Simulation summary

Task: estimate the ωB97M-V//ωB97X-D3(BJ) result for I atom loss from gaseous CH2I2 to form CH2I (remark: not checked against measurements).
Answer: bond dissociation energy at 0 K 2.09 eV

Q: What does CCSD(T)//ωB97X-D3(BJ) give for the gas-phase dissociation SiH2(NMe3) → SiH2 + NMe3 (remark: not checked against measurements)?
A: The bond dissociation energy at 0 K is 1.42 eV.